compound; space group; case; method; remark; ΔE_f [eV]
orthorhombic Al12NiRu; No. 38; neutral nickel self-interstitial, 28-atom supercell, referenced to the pure elements; OFR2; doubtful: it includes the strain energy of another functional's geometry; -0.8
orthorhombic CuAu5Ca6; No. 65; neutral copper self-interstitial, 36-atom supercell, referenced to the pure elements; r2SCAN; -; 1.0
tetragonal Ga4ZnBa2Si3; No. 115; neutral silicon vacancy defect (5-fold site), 30-atom supercell, referenced to the pure elements; WC; doubtful: it includes the strain energy of another functional's geometry; 1.3
tetragonal AgZr2S4; No. 141; neutral zirconium vacancy defect, 28-atom supercell, referenced to the pure elements; optB88-vdW; doubtful: it includes the strain energy of another functional's geometry; 3.5
tetragonal RhIrW2; No. 139; neutral iridium vacancy defect, 32-atom supercell, referenced to the pure elements; MS-PBEl; doubtful: it includes the strain energy of another functional's geometry; 4.4
tetragonal RhIr2Cr; No. 123; neutral antisite iridium on the chromium sublattice, 32-atom supercell, referenced to the pure elements; BEEF-vdW; doubtful: it includes the strain energy of another functional's geometry; 1.1
Sc4RuIr3; I4/mmm; neutral Sc vacancy, 32-atom cell, from the pure elements; PET-MAD-S 1.6 (machine-learned potential); -; 5.0
MgTiNi4; F-43m; neutral Mg vacancy, 24-atom cell, from the pure elements; r2SCAN; -; 2.0